Computed values

## orthorhombic C₄H₁₂Cl₄FeN [Pma2, #28]
r²SCAN+rVV10 results
electron mass parallel to the c-axis: 11 mₑ
m_e*[010]: 19 mₑ

## marokite (CaMn₂O₄)
r²SCAN+U results
electron mass parallel to the c-axis: 1.7 mₑ
m_e*[010]: 3.8 mₑ
electron effective mass m_e* along the a direction: 4.3 mₑ

## tetragonal H6 Se1 Si2 [P4₃2₁2, #96]
r²SCAN+rVV10 results
electron mass m* in the basal (ab) plane: 1.1 mₑ
electron mass parallel to the c-axis: 1.1 mₑ

## La2Hf2O5Se2 [I4/mmm]
DFT (r2SCAN) results
electron mass m* in the basal (ab) plane: 0.44 mₑ